First-principles data

PBEsol predicts that an atomically thin sheet of ZrTaSe₄ has a D(E) averaged from about 0.2 eV below to about 0.2 eV above EF of 0.377 states/eV per atom.

PBE gives cubic YScO₃ [No. 221] a total energy with respect to the P3m1 structure of 395.2 meV per atom.